Computed values

NbPdNi2Si4 (space group Pm) by PBEsol → ⟨d_NN⟩ (Nb site, 14-fold coordination) 2.810 Å